With GAM, we obtain for CO2 in P42/mnm, No. 136 (starting from the P41212 structure) (remark: doubtful: it includes the strain energy of another functional's geometry) a relative energy vs. the R-3c polymorph of -2.37 meV/atom.
With DFT (PBEsol), we obtain for RbPbCl3 in I4/mcm, No. 140 a relative energy vs. the R-3c polymorph of -0.27 meV/atom.